| formula | symmetry | measured | functional | result |
|---|---|---|---|---|
| tetragonal Zr3P (211) surface | No. 86 | - | PBEsol | surface energy γ 1.98 J m-2 |
| KCl | - | band gap 8.5 eV (NaCl type) | HSE06 | computed E_g (direct) 6.50 eV |
| tetragonal AlW2Si3 (001) surface | No. 99 | - | r²SCAN | O adsorption energy (r2SCAN) -1.38 eV; C adsorption energy (r2SCAN) 1.46 eV; r2SCAN adsorption energy of C relative to that of O 2.84 eV |
| SnSb4Se4 | P-3m1 | - | optB88-vdW | formation enthalpy -0.25 eV/atom |